Computed values

Calculations on Y6MoO12 (R-3) with r²SCAN+D3(BJ) (remark: doubtful: it includes the strain energy of another functional's geometry) yield an energy of formation of -3.6 eV/atom.

Calculations on SrTiF5 (C2/c) with HSE06 yield a largest spin moment on one atom of 0.764 μB.